We ran transition-state theory on optB88-vdW//r²SCAN+rVV10 on the reaction Ru(PhEt)(Et-chd) → Ru(PhEt)* + Et-chd (Ru(PhEt)(Et-chd) = (1-ethyl-1,4-cyclohexadiene)(ethylbenzene)ruthenium) at a full inhibitor layer of acetic acid (bound by AcOH + OH* → C2H3O2* + H2O; 3.4 per nm²), less one molecule per cell, on a-SiO₂ with an OH site density of 4.1 sites/nm² (surface cell area 1.45 nm², p = 10 Pa) (remark: not checked against measurements; crowded by its periodic images; from a constrained structure, not a true saddle; one patch of a glass that a learned potential made; the constraint may raise the top; the slab has a lower form; the true top may be higher; with estimated vibrations) and found that its Arrhenius activation energy of the surface reaction starting from the adsorbed state at 250 °C is 2.44 eV and its log10(k/s⁻¹) from the adsorbed state at 250 °C is -10.5.